{"formula": "Ba2ZnAs2", "sg": "Ibam", "case": "temperature: 300, doping: 20", "xc": "r²SCAN", "n-type Nv*K* at 300 K and a carrier density of 10²⁰ cm⁻³": 1.3, "thermoelectric power factor (PF) anisotropy ratio, best/worst axis, with electron doping optimized for the best axis (T = 300 K)": 6.5, "complexity factor (p-type, 10²⁰ carriers/cm³, 300 K)": 7.8, "ratio of the maximum p-type power factor along the best axis to the worst-axis power factor at the same carrier concentration and 300 K": 21.6}